Computed values

| formula | space group | case | method | remark | result |
|---|---|---|---|---|---|
| pentamolybdenum trisilicide | I4/mcm | W5Si3-type structure, in tension along [001], other stresses relaxed | DFT (r2SCAN) | past the first instability in r2SCAN | volume strain εV in tension at ε = 10% 5.4 %; volume strain εV in tension at ε = 12.5% 6.7 %; volume strain εV in tension at ε = 15% 7.9 %; volume strain εV in tension at ε = 17.5% 9.2 %; volume strain εV in tension at ε = 20% 10.6 %; volume strain εV in tension at ε = 22.5% 12.0 % |
| zirconium(IV) oxide | P21/c | baddeleyite structure, axes a < b < c, β = 99°, in tension along [001], other stresses relaxed | DFT (r2SCAN) | past the peak, where the crystal may have given way | volume strain εV in tension at ε = 8.4% 4.6 % |